Computed values

MgZnHgCl₆ (Cm) by DFT (LDA) (remark: doubtful: it includes the strain energy of another functional's geometry) -> energy of mixing from MgHg2Cl6 and MgZn2Cl6 in the C2/m structure 8.469 meV/atom